Calculated properties

- CeCl3·7H2O (space group P-1, no. 2): HSE06 hybrid DFT calculated least direct gap 4.76 eV
- Cs<sub>3</sub>Mn<sub>3</sub>V<sub>4</sub>O<sub>16</sub> (space group P-1, no. 2): r2SCAN+U electron density of states mass 6.9 m_e, effective density of conduction states at 300 K 4.5e+20 per cm³, distance to the next conduction band of its spin 0.57 eV, distance to the conduction bottom of the other spin 1.23 eV, hole mass 10 m_e, hole density of states mass 6.0 m_e